Tl4TeO5 (P-1) by DFT-r2SCAN => mean Bader basin volume (Tl) 27.2 Å³, mean Bader basin volume (Te) 9.0 Å³, mean Bader basin volume (O) 13.9 Å³
orthorhombic ScHfZrAl (Pmmm) by DFT-r2SCAN => mean Bader basin volume (Sc) 12.7 Å³, mean Bader basin volume (Hf) 23.3 Å³, mean Bader basin volume (Zr) 21.1 Å³, mean Bader basin volume (Al) 25.6 Å³
monoclinic BaNi2F8 (C2) by r2SCAN+U => mean Bader basin volume (Ba) 24.4 Å³, mean Bader basin volume (Ni) 7.1 Å³, mean Bader basin volume (F) 13.5 Å³
tetragonal NaGa2I3 (I4/mmm) by r2SCAN+rVV10 => mean Bader basin volume (Na) 10.3 Å³, mean Bader basin volume (Ga) 24.2 Å³, mean Bader basin volume (I) 48.4 Å³
triclinic C13H13BrCuN2O2 (P-1) by r2SCAN+rVV10 => mean Bader basin volume (N) 11.7 Å³, mean Bader basin volume (H) 6.0 Å³, mean Bader basin volume (Cu) 12.2 Å³, mean Bader basin volume (C) 9.7 Å³, mean Bader basin volume (O) 15.4 Å³, mean Bader basin volume (Br) 39.8 Å³
monoclinic C2H5Cu2N5O5S (P2_1/c) by r2SCAN+rVV10 => mean Bader basin volume (Cu) 10.0 Å³, mean Bader basin volume (C) 4.9 Å³, mean Bader basin volume (O) 15.2 Å³, mean Bader basin volume (N) 12.4 Å³, mean Bader basin volume (H) 3.0 Å³, mean Bader basin volume (S) 3.6 Å³
rhombohedral Na4U3RuN8 (R-3m) by DFT-r2SCAN => mean Bader basin volume (Na) 8.6 Å³, mean Bader basin volume (U) 15.4 Å³, mean Bader basin volume (Ru) 16.4 Å³, mean Bader basin volume (N) 15.4 Å³
orthorhombic RbZn2AsH2 (Cmcm) by DFT-r2SCAN => mean Bader basin volume (Rb) 30.7 Å³, mean Bader basin volume (Zn) 14.8 Å³, mean Bader basin volume (As) 39.5 Å³, mean Bader basin volume (H) 12.2 Å³
orthorhombic LaScNi2Al4 (Amm2) by DFT-r2SCAN => mean Bader basin volume (La) 21.7 Å³, mean Bader basin volume (Sc) 12.8 Å³, mean Bader basin volume (Ni) 26.3 Å³, mean Bader basin volume (Al) 13.8 Å³
tetragonal ScAg8 (I4/mmm) by DFT-r2SCAN => mean Bader basin volume (Sc) 11.2 Å³, mean Bader basin volume (Ag) 18.5 Å³
monoclinic C12H10CoN6O6 (P2_1/c) by r2SCAN+rVV10 => mean Bader basin volume (Co) 9.2 Å³, mean Bader basin volume (C) 8.7 Å³, mean Bader basin volume (O) 17.0 Å³, mean Bader basin volume (N) 13.5 Å³, mean Bader basin volume (H) 4.5 Å³
orthorhombic Sr2LaZn3 (Cmmm) by DFT-r2SCAN => mean Bader basin volume (Sr) 21.8 Å³, mean Bader basin volume (La) 26.4 Å³, mean Bader basin volume (Zn) 33.2 Å³
trigonal Cs3TlMn2Br9 (P-3m1) by r2SCAN+U+rVV10 => mean Bader basin volume (Cs) 39.0 Å³, mean Bader basin volume (Tl) 23.5 Å³, mean Bader basin volume (Mn) 12.0 Å³, mean Bader basin volume (Br) 37.0 Å³
orthorhombic BaAg2In4 (Cmmm) by DFT-r2SCAN => mean Bader basin volume (Ba) 28.8 Å³, mean Bader basin volume (Ag) 26.2 Å³, mean Bader basin volume (In) 26.2 Å³
tetragonal Hf2Ge (I4/mcm) by DFT-r2SCAN => mean Bader basin volume (Hf) 18.2 Å³, mean Bader basin volume (Ge) 21.2 Å³
trigonal CsCaYBr6 (P-31c) by r2SCAN+rVV10 => mean Bader basin volume (Cs) 40.5 Å³, mean Bader basin volume (Ca) 13.7 Å³, mean Bader basin volume (Y) 14.8 Å³, mean Bader basin volume (Br) 43.8 Å³